{"formula": "trigonal SrCa2Sn3Te6", "sg": "P-3m1", "case": "(01-14) facet", "xc": "r2SCAN+rVV10", "surface energy [J/m²]": 0.39}
{"formula": "CuGe12Si16P3", "sg": "P1", "case": "(100) surface", "xc": "DFT (r2SCAN)", "remark": "may be polar", "surface energy [J/m²]": 1.23}
{"formula": "In9AlSb2As8", "sg": "P-4", "case": "(120) surface, another cut", "xc": "r2SCAN+rVV10", "surface energy [J/m²]": 0.75}
{"formula": "tetragonal zirconium sesquioxide", "sg": "P-4m2", "case": "(101) facet", "xc": "DFT-PBEsol", "surface energy [J/m²]": 1.66}
{"formula": "Li2CdSe2", "sg": "P42/nmc", "case": "(114) surface", "xc": "r2SCAN+rVV10", "surface energy [J/m²]": 0.48}
{"formula": "trigonal Ni2Al2Si", "sg": "P-3m1", "case": "(10-10) facet, non-spin-polarized", "xc": "DFT (r2SCAN)", "surface energy [J/m²]": 1.74}
{"formula": "α-AgVO3", "sg": "C2/c", "case": "(010) surface", "xc": "DFT (r2SCAN)", "surface energy [J/m²]": 0.30}
{"formula": "orthorhombic silver(III) oxide", "sg": "Fdd2", "case": "(100) facet", "xc": "DFT (r2SCAN)", "remark": "may be polar", "surface energy [J/m²]": 0.91}
{"formula": "cubic VTc2Ga", "sg": "Fm-3m", "case": "(211) facet", "xc": "r2SCAN+rVV10", "surface energy [J/m²]": 2.95}
{"formula": "rhombohedral magnesium sulfite", "sg": "R-3", "case": "(0001) facet", "xc": "DFT (r2SCAN)", "surface energy [J/m²]": 0.52}
{"formula": "orthorhombic indium(I) tetrafluoroborate", "sg": "Pnma", "case": "(102) facet", "xc": "DFT (r2SCAN)", "surface energy [J/m²]": 0.09}
{"formula": "cubic WCo6Ge", "sg": "Fm-3m", "case": "(110) facet", "xc": "DFT (r2SCAN)", "surface energy [J/m²]": 2.35}